Calculated properties

crystal & symmetry & functional & heat of formation [eV atom⁻¹] & experiment \\
\hline
stannous sulfide & Cmcm & r2SCAN+rVV10 & -0.29 & SnS (Pnma): formation enthalpy -100 kJ/mol (298 K) \\
MgHgZn2S4 & I-42m & r2SCANh & -0.98 & - \\